Calculated properties

With DD-PBE0 on HSE06 geometries, we obtain for the complex formed by F at an interstitial site and a Ga vacancy in gallium mononitride (GaN) (charge +1, spin 3/2, about C3v symmetry, nucleus: Ga with 4 N at 1.94 to 1.95 Å, 3.46 Å from the atom with the most spin, mean of 3 alike) (remark: a state with opposed spins is lower; the ground state is unsure) a CQ(⁶⁹Ga) of 2.60 MHz and a net spin within the atom's Voronoi cell of -0.001 electrons.